DFT results

With HSE06 hybrid DFT, we obtain for ordered Mg2Si0.5Ge0.5O4 in F-43m, cubic a hole mass (harmonic mean over directions) of 2.002 m_e and an energy of mixing from Mg2SiO4 and Mg2GeO4 in the Fd-3m structure of 4.396 meV/atom. With rev-vdW-DF2, we obtain for HfZrMo4O16 in C2/m a hole mass (harmonic mean over directions) of 2.346 m_e and an energy of mixing from ZrMo2O8 and HfMo2O8 in the C2/m structure of 0.049 meV/atom. Calculations on Zn2SiO4 in I-42m, tetragonal with SCAN yield a hole mass (harmonic mean over directions) of 1.844 m_e. Calculations on SrMg5Se6 in C2/m, monoclinic with SCAN+rVV10 yield a hole mass (harmonic mean over directions) of 0.416 m_e.